Simulation summary

Calculations on water-induced Ge–H bond scission in the GeH(GeH3)(OH)–H cluster model of Ge in aqueous media (neat H₂O, direct path not via an adduct, 3 added explicit H₂O) with ωB97M-V/SMD//B3LYP-D4 (remark: this method missed its lab check) yield an electronic energy of the pre-reaction complex with respect to the separated reactants of -29.3 kJ/mol, an electronic energy of the transition state relative to the separated reactants (Ge-O forms, Ge-H breaks and 3 H transfers) of 127.6 kJ/mol and an electronic energy of the post-reactive complex measured from the reactants at infinite separation of -23.5 kJ/mol.
With ωB97M-V/SMD//B3LYP-D4, we obtain for the aqueous cleavage of the B-O bond of [B(OH)F2-OSiH3]⁻ (a cluster model of borosilicate glass) by acid hydrolysis with H3O⁺ (3 further explicit waters, etchant at 1 mol/L, dissociative path) (remark: this method missed its lab check) an electronic energy of the pre-reaction complex with respect to the separated reactants of -66.1 kJ/mol, an electronic energy of the first transition state relative to the separated reactants (B-O breaks) of -9.4 kJ/mol, an electronic energy of the intermediate relative to the separated reactants (with the bond broken and nothing in its place) of -12.4 kJ/mol and an electronic energy of the post-reactive complex measured from the reactants at infinite separation of -51.5 kJ/mol.
With ωB97M-V/SMD//B3LYP-D4, we obtain for the wet-etch step in which aqueous OH⁻ breaks the Si-O bond of the SiO2 cluster model Si(OH)3-OSi(OH)3 (2 added explicit waters, c(etchant) = 1 mol/L, along the associative path) (remark: this method missed its lab check) an electronic energy of the pre-reaction complex with respect to the separated reactants of -115.9 kJ/mol, a ΔE_elec of TS1 (Si–O formation, H transfer) vs. separated reactants of -71.4 kJ/mol, a ΔEel(separated reactants → intermediate adduct) of -97.9 kJ/mol, a ΔE_elec of the Si–O bond-breaking transition state TS2 vs. separated reactants of -75.3 kJ/mol and an electronic energy of the post-reactive complex measured from the reactants at infinite separation of -103.8 kJ/mol.
Calculations on the aqueous cleavage of the Si-B bond of SiH2(OH)-BH3⁻ (a cluster model of boron-doped silicon) by OH⁻ (microsolvated by 3 additional H2O, c(etchant) = 1 mol/L, direct path without an adduct) with ωB97M-V/SMD//B3LYP-D4 (remark: this method missed its lab check; continuum solvation is poor at so high a charge) yield an electronic energy of the pre-reaction complex with respect to the separated reactants of -40.7 kJ/mol, an electronic energy of the first transition state relative to the separated reactants (H transfer) of 95.3 kJ/mol, an electronic energy of the intermediate relative to the separated reactants (with the bond whole) of 7.3 kJ/mol, an electronic energy of the second transition state relative to the separated reactants (Si-O forms, Si-B breaks and H transfer) of 21.3 kJ/mol and an electronic energy of the post-reactive complex measured from the reactants at infinite separation of -161.8 kJ/mol.
With ωB97M-V/SMD//B3LYP-D4, we obtain for the aqueous cleavage of the Sn-O bond of Sn(CH3)(OH)2-OSn(OH)2CH3 (a cluster model of a tin-oxo resist) by HO2⁻ (keeping its O-O bond) (extra explicit waters: 3, etchant: 1 M, path: new group binds to the metal first) (remark: this method missed its lab check; includes the metal's uptake of water; the metal may hold too few waters; forms with a further bridge, which can be much lower, were left out) an electronic energy of the pre-reaction complex with respect to the separated reactants of -106.5 kJ/mol, an Eel(TS1, Sn-O formation) − Eel(separated reactants) of -90.7 kJ/mol, a ΔE_elec(separated reactants → IM1, bond unbroken, new metal-bound group other than H2O) of -102.5 kJ/mol, a second-step (2 H transfers) transition-state electronic energy relative to the reactants at infinite separation of -77.3 kJ/mol, an Eel(INT2) − Eel(separated reactants) with the bond intact and a new non-H2O ligand on the metal of -126.1 kJ/mol and an electronic energy of the post-reactive complex measured from the reactants at infinite separation of -99.2 kJ/mol.
With ωB97M-V/SMD//B3LYP-D4, we obtain for the breaking of the germanium-hydrogen bond in Ge(SiH3)3-H (a molecular model of SiGe) by the F⁻ ion in water (microsolvated by 3 additional H2O, c(etchant) = 1 mol/L, direct path without an adduct) (remark: this method missed its lab check) an electronic energy of the pre-reaction complex with respect to the separated reactants of -23.7 kJ/mol, an electronic energy of the first transition state relative to the separated reactants (Ge-F forms, Ge-O forms and Ge-H breaks) of 130.6 kJ/mol, an electronic energy of the intermediate (bond cleaved, new group on the center) relative to the separated reactants of 120.6 kJ/mol, a ΔE(TS2, H transfer) relative to separated reactants of 130.3 kJ/mol and an electronic energy of the post-reactive complex measured from the reactants at infinite separation of 15.3 kJ/mol.
With ωB97M-V/SMD//B3LYP-D4, we obtain for Si–C bond cleavage by HF in the low-k organosilicate cluster model SiF3-CH3 in aqueous solution (2 added explicit waters, c(etchant) = 1 mol/L, along the associative path) (remark: this method missed its lab check) an electronic energy of the pre-reaction complex with respect to the separated reactants of -14.9 kJ/mol, a ΔE_elec of TS1 (Si–F formation, H transfer) vs. separated reactants of -6.2 kJ/mol, a ΔEel(separated reactants → intermediate adduct) of -22.1 kJ/mol, an electronic energy of the second transition state relative to the separated reactants (Si-O forms, Si-C breaks and 2 H transfers) of 91.5 kJ/mol and an electronic energy of the post-reactive complex measured from the reactants at infinite separation of -109.5 kJ/mol.
Calculations on the aqueous cleavage of the Si-O bond of Si(OSiH3)F2-OSiH3 (a cluster model of SiO2) by H2O2 (keeping its O-O bond) (3 further explicit waters, etchant at 1 mol/L, associative path) with ωB97M-V/SMD//B3LYP-D4 (remark: this method missed its lab check) yield an electronic energy of the pre-reaction complex with respect to the separated reactants of -32.7 kJ/mol, a ΔE_elec of TS1 (Si–O formation, H transfer) vs. separated reactants of -8.8 kJ/mol, a ΔEel(separated reactants → intermediate adduct) of -13.9 kJ/mol, a relative electronic energy of transition state 2 (Si-O scission and H transfer, separated reactants as zero) of 12.8 kJ/mol and an electronic energy of the post-reactive complex measured from the reactants at infinite separation of 5.2 kJ/mol.
Calculations on the aqueous cleavage of the Si-O bond of Si(OH)3-OAl(OH)3⁻ (a cluster model of a silicate of Al) by water (helped by H3PO4) (3 added explicit waters, c(etchant) = 1 mol/L, along the associative path) with ωB97M-V/SMD//B3LYP-D4 (remark: this method missed its lab check; includes the metal's uptake of water; the metal may hold too few waters; forms with a further bridge, which can be much lower, were left out) yield an electronic energy of the pre-reaction complex with respect to the separated reactants of -86.7 kJ/mol, an Eel(TS1, Si-O formation) − Eel(separated reactants) of -12.3 kJ/mol, an electronic energy of the first intermediate (adduct) relative to the separated reactants of -28.8 kJ/mol, a ΔE(TS2, H transfer) relative to separated reactants of -24.2 kJ/mol, a ΔE_elec of INT2 (adduct) vs. separated reactants of -43.8 kJ/mol and an E_elec(TS3, Si–O cleavage) − ΣE_elec(isolated reactants) of -33.7 kJ/mol.
With ωB97M-V/SMD//B3LYP-D4, we obtain for the cleavage of the Si-N bond in Si(OH)3-NH2 (Si3N4 cluster model) by aqueous HF in the presence of HCl (3 additional explicit water molecules, 1 M preassociated etchant, associative pathway) (remark: this method missed its lab check) an electronic energy of the pre-reaction complex with respect to the separated reactants of -102.5 kJ/mol, a ΔE_elec of TS1 (Si–F formation, H transfer) vs. separated reactants of -88.4 kJ/mol, a ΔEel(separated reactants → intermediate adduct) of -145.5 kJ/mol, a ΔE_elec of the Si–N bond-breaking transition state TS2 vs. separated reactants of -109.7 kJ/mol and an electronic energy of the post-reactive complex measured from the reactants at infinite separation of -193.0 kJ/mol.
Calculations on wet-chemical scission of the organosilicate low-k model compound Si(OH)3–CH3 at its Si–C bond by OH⁻ plus N(CH3)4⁺ in aqueous medium (3 additional explicit water molecules, 1 M preassociated etchant, associative pathway) with ωB97M-V/SMD//B3LYP-D4 (remark: this method missed its lab check) yield an electronic energy of the pre-reaction complex with respect to the separated reactants of -78.6 kJ/mol, an Eel(TS1, Si-O formation) − Eel(separated reactants) of -19.5 kJ/mol, a ΔEel(separated reactants → intermediate adduct) of -44.7 kJ/mol, a relative electronic energy of transition state 2 (Si-C scission and H transfer, separated reactants as zero) of 47.6 kJ/mol and an electronic energy of the post-reactive complex measured from the reactants at infinite separation of -160.9 kJ/mol.
With ωB97M-V/SMD//B3LYP-D4, we obtain for the breaking of the Si-N bond by HF2⁻(aq) in SiN_x modeled as the cluster Si(NH2)2(OH)-NHSiH3 (3 added explicit waters, c(etchant) = 1 mol/L, along the associative path) (remark: this method missed its lab check) an electronic energy of the pre-reaction complex with respect to the separated reactants of -60.5 kJ/mol, an Eel(TS1, Si-F formation) − Eel(separated reactants) of -34.2 kJ/mol, an electronic energy of the first intermediate (adduct) relative to the separated reactants of -112.7 kJ/mol, a ΔE(TS2, H transfer) relative to separated reactants of -30.4 kJ/mol, a ΔE_elec of INT2 (adduct) vs. separated reactants of -34.2 kJ/mol and an electronic energy of the hydrogen-transfer transition state (TS3) referenced to the infinitely separated reactants of -28.2 kJ/mol.
Calculations on the aqueous cleavage of the Si-N bond of SiH(NH2)2-NHSiH3 (a cluster model of hydrogen-rich nitride or polysilazane) by F⁻ (3 further explicit waters, etchant at 1 mol/L, associative path) with ωB97M-V/SMD//B3LYP-D4 (remark: this method missed its lab check) yield an electronic energy of the pre-reaction complex with respect to the separated reactants of -44.5 kJ/mol, an Eel(TS1, Si-F formation) − Eel(separated reactants) of -16.9 kJ/mol, an electronic energy of the first intermediate (adduct) relative to the separated reactants of -47.3 kJ/mol, a ΔE(TS2, H transfer) relative to separated reactants of -1.5 kJ/mol, a ΔE_elec of INT2 (adduct) vs. separated reactants of -12.7 kJ/mol and an E_elec(TS3, Si–N cleavage) − ΣE_elec(isolated reactants) of 7.4 kJ/mol.
With ωB97M-V/SMD//B3LYP-D4, we obtain for the Si–Si oxidation reaction between the HO2⁻ anion and the Si(OH)3–SiH2OH molecular cluster model of silicon in water (with 3 extra water molecules treated explicitly, 1 mol L⁻¹ etchant, oxidation via a multistep mechanism) (remark: this method missed its lab check) an electronic energy of the pre-reaction complex with respect to the separated reactants of -91.2 kJ/mol, an electronic energy of the first intermediate relative to the separated reactants (with the bond whole) of -88.9 kJ/mol, an electronic energy of the second transition state relative to the separated reactants (Si-O forms and Si-O breaks) of -68.8 kJ/mol, a ΔE_elec of INT2 (adduct) vs. separated reactants of -82.9 kJ/mol, an electronic energy of the third transition state relative to the separated reactants (Si-O forms, Si-Si breaks, O-O breaks and H transfer) of -61.9 kJ/mol and an electronic energy of the post-reactive complex measured from the reactants at infinite separation of -677.6 kJ/mol.
Calculations on the aqueous cleavage of the Si-N bond of Si(NHSiH3)3-NH2 (a cluster model of silicon nitride) by HF2⁻ with NH4⁺ (3 further explicit waters, etchant at 1 mol/L, its parts already together, associative path) with ωB97M-V/SMD//B3LYP-D4 (remark: this method missed its lab check) yield an electronic energy of the pre-reaction complex with respect to the separated reactants of -63.4 kJ/mol, an Eel(TS1, Si-F formation) − Eel(separated reactants) of -51.3 kJ/mol, a ΔEel(separated reactants → intermediate adduct) of -116.1 kJ/mol, a ΔE_elec of the Si–N bond-breaking transition state TS2 vs. separated reactants of -80.1 kJ/mol and an electronic energy of the post-reactive complex measured from the reactants at infinite separation of -94.6 kJ/mol.
With ωB97M-V/SMD//B3LYP-D4, we obtain for the aqueous cleavage of the Sn-O bond of Sn(OH)3-OSn(OH)3 (a cluster model of SnO2) by water (helped by NH3) (3 further explicit waters, etchant at 1 mol/L, hydrolysis) (remark: this method missed its lab check; includes the metal's uptake of water; the metal may hold too few waters; forms with a further bridge, which can be much lower, were left out) an electronic energy of the pre-reaction complex with respect to the separated reactants of -194.2 kJ/mol, a ΔE‡ for Sn–O cleavage relative to separated reactants of -149.9 kJ/mol and an electronic energy of the post-reactive complex measured from the reactants at infinite separation of -157.8 kJ/mol.
With ωB97M-V/SMD//B3LYP-D4, we obtain for Si–C bond cleavage by HF in the low-k organosilicate cluster model Si(OSiH3)3-CH3 in aqueous solution (microsolvated by 3 additional H2O, c(etchant) = 1 mol/L, direct path without an adduct) (remark: this method missed its lab check) an electronic energy of the pre-reaction complex with respect to the separated reactants of -21.8 kJ/mol, an electronic energy of the transition state relative to the separated reactants (Si-F forms, Si-C breaks and 4 H transfers) of 114.0 kJ/mol and an electronic energy of the post-reactive complex measured from the reactants at infinite separation of -122.6 kJ/mol.
With ωB97M-V/SMD//B3LYP-D4, we obtain for the aqueous cleavage of the Si-O bond of Si(CH3)(OH)2-OSiH3 (a cluster model of a low-k organosilicate) by H3PO4 (3 further explicit waters, etchant at 1 mol/L, associative path) (remark: this method missed its lab check) an electronic energy of the pre-reaction complex with respect to the separated reactants of -44.4 kJ/mol, an Eel(TS1, Si-O formation) − Eel(separated reactants) of 2.4 kJ/mol, a ΔEel(separated reactants → intermediate adduct) of -5.0 kJ/mol, a relative electronic energy of transition state 2 (Si-O scission and H transfer, separated reactants as zero) of 20.5 kJ/mol and an electronic energy of the post-reactive complex measured from the reactants at infinite separation of -40.4 kJ/mol.
Calculations on the aqueous cleavage of the Si-N bond of Si(NH2)3-N(CH3)2 (a cluster model of SiCN) by F⁻ (3 further explicit waters, etchant at 1 mol/L, associative path) with ωB97M-V/SMD//B3LYP-D4 (remark: this method missed its lab check) yield an electronic energy of the pre-reaction complex with respect to the separated reactants of -47.9 kJ/mol, an Eel(TS1, Si-F formation) − Eel(separated reactants) of -6.3 kJ/mol, an electronic energy of the first intermediate (adduct) relative to the separated reactants of -29.2 kJ/mol, a ΔE(TS2, H transfer) relative to separated reactants of -19.8 kJ/mol, a ΔE_elec of INT2 (adduct) vs. separated reactants of -48.0 kJ/mol and an E_elec(TS3, Si–N cleavage) − ΣE_elec(isolated reactants) of -16.9 kJ/mol.
Calculations on the reaction of aqueous HF with Si(GeH3)3-H (a cluster model of SiGe) that breaks the Si-H bond (3 added explicit waters, c(etchant) = 1 mol/L, along the associative path) with ωB97M-V/SMD//B3LYP-D4 (remark: this method missed its lab check) yield an electronic energy of the pre-reaction complex with respect to the separated reactants of -24.2 kJ/mol, a relative electronic energy of TS1 (Si–F formation and 2 H transfers, separated reactants taken as zero) of 31.1 kJ/mol, a ΔEel(separated reactants → intermediate adduct) of 29.5 kJ/mol, a TS2 electronic energy referenced to the free reactants (Si-H bond-breaking and H-transfer step) of 53.1 kJ/mol and an electronic energy of the post-reactive complex measured from the reactants at infinite separation of -54.8 kJ/mol.
Calculations on the aqueous oxidation of the Si-Si bond of SiH(SiH3)2-SiH3 (a cluster model of silicon) by HO2⁻ (3 further explicit waters, etchant at 1 mol/L, multistep oxidation) with ωB97M-V/SMD//B3LYP-D4 (remark: this method missed its lab check) yield an electronic energy of the pre-reaction complex with respect to the separated reactants of -34.1 kJ/mol, an Eel(TS1, Si-O formation) − Eel(separated reactants) of -26.6 kJ/mol, an electronic energy of the intermediate relative to the separated reactants (with the bond whole) of -42.7 kJ/mol, an electronic energy of the second transition state relative to the separated reactants (Si-O forms, Si-Si breaks, O-O breaks and H transfer) of -12.6 kJ/mol and an electronic energy of the post-reactive complex measured from the reactants at infinite separation of -538.5 kJ/mol.
With ωB97M-V/SMD//B3LYP-D4, we obtain for the aqueous cleavage of the Si-O bond of Si(CH(CH3)2)(OH)2-OSiH3 (a cluster model of a low-k film or a silane's monolayer) by water (helped by H3PO4) (3 added explicit waters, c(etchant) = 1 mol/L, along the associative path) (remark: this method missed its lab check) an electronic energy of the pre-reaction complex with respect to the separated reactants of -47.0 kJ/mol, a ΔE_elec of TS1 (Si–O formation, H transfer) vs. separated reactants of 26.6 kJ/mol, a ΔEel(separated reactants → intermediate adduct) of 20.7 kJ/mol, a relative electronic energy of transition state 2 (Si-O scission and H transfer, separated reactants as zero) of 23.4 kJ/mol and an electronic energy of the post-reactive complex measured from the reactants at infinite separation of -28.4 kJ/mol.
Calculations on the aqueous oxidation of the Si-Ge bond of SiH2(GeH3)-GeH3 (a cluster model of SiGe) by HO2⁻ (3 further explicit waters, etchant at 1 mol/L, multistep oxidation) with ωB97M-V/SMD//B3LYP-D4 (remark: this method missed its lab check) yield an electronic energy of the pre-reaction complex with respect to the separated reactants of -25.7 kJ/mol, an Eel(TS1, Si-O formation) − Eel(separated reactants) of -25.7 kJ/mol, a ΔEel(separated reactants → intermediate adduct) of -39.6 kJ/mol, an electronic energy of the second transition state relative to the separated reactants (Ge-O forms, Si-Ge breaks and O-O breaks) of 0.7 kJ/mol and an electronic energy of the post-reactive complex measured from the reactants at infinite separation of -470.4 kJ/mol.
Calculations on aqueous-phase scission of the indium–antimony bond in In(OH)2(H2O)-SbH2 (a molecular model for InSb) by H3PO4 (extra explicit waters: 3, etchant: 1 M, path: new group binds to the metal first) with ωB97M-V/SMD//B3LYP-D4 (remark: this method missed its lab check; includes the metal's uptake of water; the metal may hold too few waters) yield an electronic energy of the pre-reaction complex with respect to the separated reactants of -132.8 kJ/mol, an Eel(TS1, In-O formation) − Eel(separated reactants) of -103.6 kJ/mol, a ΔE_elec(separated reactants → IM1, bond unbroken, new metal-bound group other than H2O) of -150.2 kJ/mol, a second-step (2 H transfers) transition-state electronic energy relative to the reactants at infinite separation of -15.1 kJ/mol, an Eel(INT2) − Eel(separated reactants) with the bond intact and a new non-H2O ligand on the metal of -66.5 kJ/mol and an E_elec(TS3, In–Sb cleavage) − ΣE_elec(isolated reactants) of -57.3 kJ/mol.
Calculations on neutral aqueous hydrolysis of Si(OH)3–SnH3 (a cluster mimicking SiGeSn) at the Si–Sn bond (3 additional explicit water molecules, pure water, associative mechanism) with ωB97M-V/SMD//B3LYP-D4 (remark: this method missed its lab check) yield an electronic energy of the pre-reaction complex with respect to the separated reactants of -39.9 kJ/mol, an Eel(TS1, Si-O formation) − Eel(separated reactants) of -0.7 kJ/mol, an electronic energy of the first intermediate (adduct) relative to the separated reactants of -2.7 kJ/mol, a ΔE_elec of the Si–Sn bond-breaking transition state TS2 vs. separated reactants of 20.8 kJ/mol, a relative electronic energy of the second intermediate (bond cleaved, new group at the center, separated reactants set to zero) of 0.5 kJ/mol and an Eel(TS3, Si–O forming) − Eel(separated reactants) of 7.9 kJ/mol.
Calculations on the aqueous cleavage of the Si-Ge bond of Si(GeH3)F2-GeH3 (a cluster model of SiGe) by HF (3 further explicit waters, etchant at 1 mol/L, associative path) with ωB97M-V/SMD//B3LYP-D4 (remark: this method missed its lab check) yield an electronic energy of the pre-reaction complex with respect to the separated reactants of -27.7 kJ/mol, a ΔE_elec of TS1 (Si–F formation, H transfer) vs. separated reactants of -19.9 kJ/mol, an electronic energy of the first intermediate (adduct) relative to the separated reactants of -39.4 kJ/mol, a ΔE_elec of the Si–Ge bond-breaking transition state TS2 vs. separated reactants of 11.5 kJ/mol, a relative electronic energy of the second intermediate (bond cleaved, new group at the center, separated reactants set to zero) of 7.5 kJ/mol and an electronic energy change from the separate reactants to transition state 3 (2 hydrogen transfers) of 8.2 kJ/mol.
Calculations on the aqueous oxidation of the Ge-H bond of GeH(SiH3)2-H (a cluster model of SiGe) by HO2⁻ (3 further explicit waters, etchant at 1 mol/L) with ωB97M-V/SMD//B3LYP-D4 (remark: this method missed its lab check) yield an electronic energy of the pre-reaction complex with respect to the separated reactants of -24.0 kJ/mol and an electronic energy of the post-reactive complex measured from the reactants at infinite separation of -383.7 kJ/mol.
With ωB97M-V/SMD//B3LYP-D4, we obtain for the reaction of SiH(SiH3)2-SiH3 with H2O2/NH3 in water (Si-Si bond oxidation, silicon cluster model) (multi-step oxidation pathway, 3 extra explicit waters, 1 mol L⁻¹ pre-associated etchant) (remark: this method missed its lab check) an electronic energy of the pre-reaction complex with respect to the separated reactants of -24.6 kJ/mol, an Eel(TS1, Si-O formation) − Eel(separated reactants) of -4.9 kJ/mol, an electronic energy of the intermediate relative to the separated reactants (with the bond whole) of -14.4 kJ/mol, an electronic energy of the second transition state relative to the separated reactants (Si-O forms, Si-Si breaks, O-O breaks and H transfer) of 21.9 kJ/mol and an electronic energy of the post-reactive complex measured from the reactants at infinite separation of -518.6 kJ/mol.
Calculations on splitting of Si(CH3)3–OH (a cluster mimicking low-k organosilica) at the Si–O bond by HF2⁻ under aqueous conditions (microsolvated by 3 additional H2O, c(etchant) = 1 mol/L, direct path without an adduct) with ωB97M-V/SMD//B3LYP-D4 (remark: this method missed its lab check) yield an electronic energy of the pre-reaction complex with respect to the separated reactants of -34.1 kJ/mol, an electronic energy of the transition state relative to the separated reactants (Si-F forms, Si-O breaks and H transfer) of 25.4 kJ/mol and an electronic energy of the post-reactive complex measured from the reactants at infinite separation of -39.7 kJ/mol.
With ωB97M-V/SMD//B3LYP-D4, we obtain for the reaction in which Br2 in water oxidizes the germanium–silicon bond of the SiGe model cluster Ge(SiH3)(OH)2-SiH3 (single-step oxidation in 1 M etchant, 3 extra water molecules treated explicitly) (remark: this method missed its lab check) an electronic energy of the pre-reaction complex with respect to the separated reactants of -42.4 kJ/mol, an electronic energy of the transition state relative to the separated reactants (Ge-Br forms, Si-Br forms, Ge-Si breaks and Br-Br breaks) of 27.4 kJ/mol and an electronic energy of the post-reactive complex measured from the reactants at infinite separation of -367.3 kJ/mol.
Calculations on the aqueous cleavage of the Si-H bond of Si(OSiH3)3-H (a cluster model of silicon's native oxide) by HF with H3O⁺ (3 further explicit waters, etchant at 1 mol/L, its parts already together, associative path) with ωB97M-V/SMD//B3LYP-D4 (remark: this method missed its lab check) yield an electronic energy of the pre-reaction complex with respect to the separated reactants of -32.3 kJ/mol, a relative electronic energy of TS1 (Si–F formation and 2 H transfers, separated reactants taken as zero) of -2.3 kJ/mol, a ΔEel(separated reactants → intermediate adduct) of -14.1 kJ/mol, a TS2 electronic energy referenced to the free reactants (Si-H bond-breaking and H-transfer step) of 24.4 kJ/mol and an electronic energy of the post-reactive complex measured from the reactants at infinite separation of -117.0 kJ/mol.
With ωB97M-V/SMD//B3LYP-D4, we obtain for the reaction in which Cl2 oxidizes the Si-Si bond of the silicon model cluster SiH2(SiH3)-SiH3 in water (single-step oxidation in 1 M etchant, 3 extra water molecules treated explicitly) (remark: this method missed its lab check) an electronic energy of the pre-reaction complex with respect to the separated reactants of -24.1 kJ/mol, an electronic energy of the transition state relative to the separated reactants (Si-O forms, Si-Cl forms, Si-Si breaks, Cl-Cl breaks and 2 H transfers) of 46.5 kJ/mol and an electronic energy of the post-reactive complex measured from the reactants at infinite separation of -424.7 kJ/mol.